{"formula": "NbPt6Sn", "sg": "P4/mmm", "xc": "PET-OMat-S (machine-learned potential)", "lowest optical phonon at the zone centre (negative if imaginary) [cm⁻¹]": 55.75}
{"formula": "La12Pb3Al", "sg": "P4/mmm", "xc": "PET-MAD-S 1.6 (machine-learned potential)", "lowest optical phonon at the zone centre (negative if imaginary) [cm⁻¹]": -34.06}
{"formula": "Y5AsSe4", "sg": "No. 71", "xc": "MACE-MPA-0 (machine-learned potential)", "lowest optical phonon at the zone centre (negative if imaginary) [cm⁻¹]": 44.09}
{"formula": "SrCoAl2", "sg": "No. 63", "xc": "PBEsol", "lowest optical phonon at the zone centre (negative if imaginary) [cm⁻¹]": 76.09}
{"formula": "Ti7AlN2", "sg": "Fm-3m", "xc": "MACE-MPA-0 (machine-learned potential)", "lowest optical phonon at the zone centre (negative if imaginary) [cm⁻¹]": 99.83}
{"formula": "NbWMoS6", "sg": "P3m1", "xc": "GFN1-xTB (tight binding)", "remark": "doubtful: it relaxed to a cell whose proportions differ from the given one's by over 8%", "lowest optical phonon at the zone centre (negative if imaginary) [cm⁻¹]": 18.14}
{"formula": "La3Ni2N3P2", "sg": "I4/mmm", "xc": "PBEsol", "lowest optical phonon at the zone centre (negative if imaginary) [cm⁻¹]": 89.92}
{"formula": "Pt7Pb", "sg": "No. 225", "xc": "GFN1-xTB (tight binding)", "lowest optical phonon at the zone centre (negative if imaginary) [cm⁻¹]": 59.97}